Computed values

## magnesium silicide [Fm3̄m, #225], +2% (111) biaxial strain
DFT (LDA) results
remark: doubtful: the gap is so narrow that the bands may be crossed or inverted
calculated band gap: 0.03 eV
measured: unstrained Mg2Si (cubic, Fm-3m): band gap 0.77 eV